[optB88-vdW//rev-vdW-DF2] the reaction CH2CH* + O* → CH2C* + OH* on Cu(111) (remark: not checked against measurements): ΔrE for separately adsorbed species = -0.22 eV
[rev-vdW-DF2] MoO₂Br(a) → MoO₂(a) + Br(a) on the Mo(110) facet (remark: this method puts whole depositions too far uphill): ΔrE for separately adsorbed species = -0.55 eV
[r²SCAN+rVV10] non-crystalline SiO₂ with 4.1 surface OH groups per square nanometer, reaction O-[C5H13O2Si]* + HfCl4 → O-HfCl3* + [C5H13O2Si]Cl at a full inhibitor layer of trimethoxy(propyl)silane (bound by Si(nPr)(OMe)3 + H* → SiC5H13O2* + CH4O; 2.8 per nm²), less one molecule per cell,, 1.45 nm² supercell (remark: not checked against measurements; one patch of a glass that a learned potential made; the slab has a lower form): ΔEr for forming the adsorbed products from the non-interacting reactants = -0.49 eV
[rev-vdW-DF2//r²SCAN+rVV10] otherwise hydrogen-terminated Si(110) surface, reaction GeH3* + H* → GeH2* + H2(g) (elimination from an adsorbed fragment; the group's H leaves with the other site's H) at two bonded surface atoms (Ge-GeH3 and Ge-H), 1.25 nm² surface cell (remark: not checked against measurements): ΔE_rxn (separated products, best site found) = 1.32 eV
[optB88-vdW//rev-vdW-DF2] PO(a) → O(a) + P(a) dissociation step on the Al-terminated Al₃Ti(110) facet (remark: not checked against measurements): ΔrE for separately adsorbed species = -1.77 eV
[r²SCAN+rVV10//rev-vdW-DF2] reaction Mo(N(CH3)2)(NH3)* → Mo(N(CH3)2)(NH2)* + H* on Mo/N-terminated β-Mo2N(001) (remark: this method puts whole depositions too far uphill): ΔrE for separately adsorbed species = -1.11 eV
[rev-vdW-DF2] surface reaction C₆H₆(ads) → cyclo[CCHCHCHCHCH](ads) + H(ads) on Co(0001) (remark: not checked against measurements): ΔrE for separately adsorbed species = 0.58 eV
[PBE0-D3(BJ) on r²SCAN+rVV10 geometries] bridged organosilica glass (SiCOH) with 25% CH₂ and 75% O bridges (simulated as Si₃₂C₁₆O₄₈H₃₂), reaction Si-O + NH3 → Si-NH2 + H-O of one molecule with one Si-O bond, 3-bond average, typical sites (remark: the same calculation in r2SCAN+rVV10 missed its lab check on reaction energies; the glass is a bond-switching model): ΔE_rxn (vs. free molecule + empty glass, negative = favourable) = 1.27 eV
[r²SCAN+rVV10] clean (100)-oriented TiN surface, reaction [C4H4N]* + Ru(tmm)(CO)3 → [C4H4N]Ru(tmm)(CO)2* + CO (Ru(tmm)(CO)3 = tricarbonyl(trimethylenemethane)ruthenium) at a full inhibitor layer of pyrrole (bound by pyrrole → C4H4N* + ½ H2; 3.9 per nm²), 1.78 nm² supercell (remark: not checked against measurements; other bonds change too): ΔEr for forming the adsorbed products from the non-interacting reactants = 0.55 eV, ΔE, separated reactants → separated products = 0.74 eV
[rev-vdW-DF2] CHOH* → HCO* + H* on Al/Co-terminated CoAl(110) (remark: not checked against measurements): ΔrE for separately adsorbed species = -1.12 eV
[rev-vdW-DF2] SiH₃SiH₂SiH₂* dissociation to SiH₂SiH₂* + SiH₃* on NiSi₂(111)-Si (remark: not checked against measurements): ΔrE for separately adsorbed species = -0.86 eV
[RPBE//rev-vdW-DF2] reaction SiI* → I* + Si* on Ru/Si-terminated CsCl-type RuSi(110) (remark: not checked against measurements): ΔrE for separately adsorbed species = 0.27 eV
[RPBE//rev-vdW-DF2] the reaction CH2CCHC* → CHCCHC* + H* on Ru(10-15) (remark: not checked against measurements): ΔrE for separately adsorbed species = 0.15 eV
[rev-vdW-DF2] the reaction CH2* → CH* + H* on Ni-terminated δ-Ni2Si(100) (axes b < a < c) (remark: not checked against measurements): ΔrE for separately adsorbed species = 0.26 eV
[r²SCAN+rVV10] (0001) surface of rhenium carrying 1.0 Cl per nm² on the terrace, etch step *ReCl4 + *Cl → ReCl5(g) (the Re is an adatom, and takes Cl from the terrace), 1.05 nm² surface cell (remark: not checked against measurements; the open-shell product is less sure): energy change of reaction through to fully separated products = 6.45 eV
[RPBE//rev-vdW-DF2] the reaction SiCl3OC(CH3)(CHC(CH3)(O))* → SiCl2OC(CH3)(CHC(CH3)(O))* + Cl* on Si-terminated IrSi(011) (axes b < a < c) (remark: not checked against measurements; a lower, chelated state may have been missed): ΔrE for separately adsorbed species = -1.09 eV
[optB88-vdW//rev-vdW-DF2] the reaction Cu(acac)* + H* → Cu* + Hacac* on Al-terminated θ-CuAl2(001), Hacac: acetylacetone (enol), acac: acetylacetonate (remark: this method puts whole depositions too far uphill; the surface itself rearranges): ΔrE for separately adsorbed species = 0.79 eV
[r²SCAN+rVV10] OH-terminated a-MoO₃ (4.1 OH/nm²) as a model for molybdenum native oxide, reaction O-[C3H9Si]* + Hf(NMe2)4 → O-Hf(NMe2)3* + [C3H9Si]NMe2 (Hf(NMe2)4 = tetrakis(dimethylamido)hafnium) at a full inhibitor layer of (dimethylamino)trimethylsilane (bound by SiMe3(NMe2) + H* → SiC3H9* + C2H7N; 2.7 per nm²), 1.46 nm² supercell (remark: not checked against measurements; one patch of a glass that a learned potential made): ΔEr for forming the adsorbed products from the non-interacting reactants = 0.01 eV
[optB88-vdW//rev-vdW-DF2] reaction HfI* → Hf* + I* on Si-terminated HfSi(210) (axes b < c < a) (remark: this method puts whole depositions too far uphill): ΔrE for separately adsorbed species = 0.95 eV
[rev-vdW-DF2//r²SCAN+rVV10] bare (110) face of tungsten, reaction [C2H3O2]* + Mo(C6H6)2 → [C2H3O2]Mo(C6H6)* + C6H6 at a full inhibitor layer of acetic acid (bound by AcOH → C2H3O2* + ½ H2; 7.4 per nm²), less one molecule per cell,, 1.48 nm² supercell (remark: not checked against measurements; a structure isn't fully relaxed): ΔE, separated reactants → separated products = 2.20 eV
[RPBE//r²SCAN+rVV10] (2×1) Si(100) with Cl on every dimer atom, one each, etch step (*Ge)(*Si)SiCl2 → the surface without it + SiCl2(g) (SiCl2 leaving; once the site has reacted with 1 Cl2; Ge in place of one of the site's Si neighbours), 1.18 nm² surface cell (remark: r2SCAN+rVV10 missed its lab check on desorption; includes the strain of a crowded layer): energy change of reaction through to fully separated products = -0.43 eV
[r²SCAN+rVV10//rev-vdW-DF2] SiF₂I* → SiFI* + F* on Ni/Si-terminated NiSi(111) (remark: not checked against measurements; the surface itself rearranges; an adsorbate has partly split): ΔrE for separately adsorbed species = -0.70 eV
[HSE06-D3(BJ)//r²SCAN+rVV10] non-crystalline HfO₂ with 6.7 surface OH groups per square nanometer, reaction O-[C5H13O2Si]* + HfCp(NMe2)3 → O-Hf(C5H5)(NMe2)2* + [C5H13O2Si]NMe2* (HfCp(NMe2)3 = (cyclopentadienyl)tris(dimethylamido)hafnium) at a full inhibitor layer of trimethoxy(propyl)silane (bound by Si(nPr)(OMe)3 + H* → SiC5H13O2* + CH4O; 2.5 per nm²), less one molecule per cell,, 1.19 nm² supercell (remark: not checked against measurements; one patch of a glass that a learned potential made; other bonds change too): ΔEr for forming the adsorbed products from the non-interacting reactants = -0.17 eV
[optB88-vdW//rev-vdW-DF2] CH₃CH₂CH₂CH₃* → CH₃CH₂CH₂CH₂* + H* on the Si-terminated C54-TiSi₂(111) surface (remark: not checked against measurements): ΔrE for separately adsorbed species = 0.23 eV
[rev-vdW-DF2] reaction MoBr₄* + SiI₃* → MoBr₃* + SiBrI₃* on the Si-terminated tetragonal MoSi₂(112) surface (remark: this method puts whole depositions too far uphill): ΔrE for separately adsorbed species = -0.47 eV
[RPBE//rev-vdW-DF2] step in which adsorbed CH₃NC(CH₃)NCH and adsorbed O react to give adsorbed CH₃NC(CH₃)NC and adsorbed OH on Rh(111) (remark: not checked against measurements): ΔrE for separately adsorbed species = -0.08 eV
[r²SCAN+rVV10] borophosphosilicate glass (BPSG) with 3 B and 2 P atoms per 14 Si atoms (Si₂₈B₆P₄O₇₅ cell), reaction P-O + HF → P-F + H-O of one molecule with one P-O bond, at one 1.57 Å bond picked for a low transition state and for a low product, with the attacked P bonded to 4 O, and the leaving O to 1 P and 1 Si at an angle of 151° to the bond (remark: this method missed its lab check on reaction energies; the glass is a bond-switching model): ΔE_rxn (vs. free molecule + empty glass, negative = favourable) = -0.76 eV
[r²SCAN+rVV10] amorphous Si3N4 with 4.3 NH2 and 4.3 NH per nm², reaction NH2* + ethanedithiol → C2H5S2* + NH3 (ethanedithiol = 1,2-ethanedithiol), 1.16 nm² cell (remark: not checked against measurements; its edge-sharing tetrahedra may be unusually reactive; one patch of a glass that a learned potential made; the slab has a lower form): ΔE, separated reactants → separated products = -0.20 eV
[optB88-vdW//rev-vdW-DF2] loss of one H atom from adsorbed H₂O to the Ir(111) surface, leaving OH* and H*, at an oxygen precoverage of 5.8 atoms per nm², surface cell area 1.03 nm² (remark: not checked against measurements): ΔrE for separately adsorbed species = 0.46 eV
[r²SCAN on r²SCAN+rVV10 geometries] hydrogenated amorphous silicon carbonitride (SiCN:H) with 39% H (modelled as Si36N22C28H54), reaction Si-CH3 + HF → Si-F + CH4 of one molecule with one Si-CH3 bond, at one 1.85 Å bond picked for a low product, with the attacked Si bonded to 2 N and 2 C, and the leaving C to 3 H and 1 Si at angles of 108°, 110° and 114° to the bond (remark: the same calculation in r2SCAN+rVV10 missed its lab check on reaction energies; the glass is a bond-switching model): reaction energy (relative to the gas-phase molecule and pristine glass, by-product in the gas phase, negative if exothermic) = -2.37 eV
[rev-vdW-DF2 on r²SCAN+rVV10 geometries] a-Si₄O₅N₂, reaction Si-O + NH3 → Si-NH2 + H-O of one molecule with one Si-O bond, lowest obtained in a survey of bonds of the same type (remark: the same calculation in r2SCAN+rVV10 missed its lab check on reaction energies; a learned potential made the glass): ΔE_rxn (vs. free molecule + empty glass, negative = favourable) = -0.42 eV
[rev-vdW-DF2//r²SCAN+rVV10] clean Ge(001)-2×1, with its top layer of As, reaction 2 As (top layer) → As2(g) + a dimer vacancy (desorption of a group V dimer) at the two atoms of one dimer (bare As and bare As), 2.56 nm² cell (remark: not checked against measurements; for the first to leave a perfect terrace): net reaction energy to the desorbed, separated products = 4.61 eV